Simulation summary

According to HSE, Zr6MnTe2 in P-62m (+3% biaxial strain in the (10-10) plane) has a largest atomic spin magnetic moment of 3.474 μ_B.

At the GGA-PBE level, titanium orthosilicate (TiSiO$_{4}$) in Cmmm (remark: doubtful) shows a lowest optical-branch frequency at the BZ center (negative for an imaginary mode) of 25.95 1/cm, a relative permittivity ε$_{r}$ (electronic contribution, averaged over directions) of 5.748 and a direction-averaged n(0) of 2.397.

According to GGA-PBE, Nb$_{6}$PtAl in Pm$\bar{3}$ has a volume per atom of 17.4 Å3/atom.

At the GGA-PBEsol level, an isolated sheet of tungsten dioxide (WO$_{2}$) shows a mean 2D Young's modulus of 246.3 N/m.

According to GGA-PBEsol, Sr$_{2}$HfTiO$_{6}$ in Pmm2 (+1.2% equibiaxial strain in (001)) (remark: doubtful) has a directionally averaged hole effective mass (harmonic mean) of 1.422 m_e.

At the PBE+D3(BJ) level, WMo$_{3}$S$_{8}$ in Imm2 (-0.75% axial strain in the [100] direction) shows a directionally averaged hole effective mass (harmonic mean) of 0.712 m_e, a strain energy per atom of 0.770 meV atom⁻¹ and a uniaxial stress (tension positive) of -1.732 GPa.

At the GGA-PBEsol level, NiW$_{2}$ in Fm$\bar{3}$m shows a volume per atom of 15.5 Å3/atom.

According to GGA-PBE, TiPtAl$_{2}$ in Fm$\bar{3}$m has an elastic Debye temperature θ$_{D}$ of 346.7 K.

At the GGA-PBEsol level, HgBe4SSe4 in Imm2 shows an elastic Debye temperature θ$_{D}$ of 350.9 K.

At the MACE-MPA-0 (machine-learned potential) level, Sc2TaNbO8 in P1 shows a compression modulus of 155 GPa.

According to r²SCAN, SrIn$_{2}$As$_{2}$ in P6$_{3}$/mmc (-3.6% axial strain in the [11$\bar{2}$0] direction) has a lowest optical-branch frequency at the BZ center (negative for an imaginary mode) of 32.40 1/cm.

At the GGA-PBE level, InAlSb2 in Cm (+1% biaxial strain in the (100) plane) shows a longest In–X distance (X = first-shell neighbor) of 3.882 Å and a strain along the (100) plane normal of -0.926 %.

At the GFN1-xTB (tight binding) level, Ga$_{3}$AlAs$_{4}$ in P$\bar{4}$m2 shows a compression modulus of 51 GPa.

At the GGA-PBEsol level, MnHfSi in P63/mmc (remark: doubtful) shows a formation energy of -0.47 eV per atom.

According to PET-MAD-S 1.6 (machine-learned potential), HfP2S6 in Fdd2 has a compression modulus of 13 GPa.

At the PET-OMat-S (machine-learned potential) level, BiSbSe4 in Cmcm shows a formation energy of -0.04 eV per atom.

At the r²SCAN level, PbAl$_{2}$ZrO$_{6}$ in R32 shows a directionally averaged hole effective mass (harmonic mean) of 1.305 m_e.

According to rev-vdW-DF2, Ge5S4Se6 in P-3m1 (+1.2% biaxial strain in the (0001) plane) has a volume per atom of 21.9 Å3/atom.

At the PBE+D3(BJ) level, Ca$_{3}$AsTaO$_{7}$ in I4mm shows a density of states within about 0.4 eV of the Fermi energy of 0.055 states/eV per atom.

According to LDA+U, WTeO$_{6}$ in P4mm has a calculated direct gap E$_{g}$,dir of 1.424 eV.

At the LDA level, Sn$_{2}$SeTe in R$\bar{3}$m (remark: doubtful: it includes the strain energy of another functional's geometry) shows a formation energy of -0.35 eV per atom.

At the rev-vdW-DF2 level, As$_{4}$SeO in Pc (at a pressure of 1 GPa) shows a longest O–X distance (X = first-shell neighbor) of 1.728 Å and a volume change of -2.601 %.

According to vdW-DF-C09, an isolated sheet of SnBi$_{2}$Te$_{4}$ has a valence band maximum below the vacuum level of 5.16 eV.

According to MACE-MPA-0 (machine-learned potential), Ba3ZnP2Te in P4/mmm has an elastic constant C$_{44}$ of 10.75 GPa.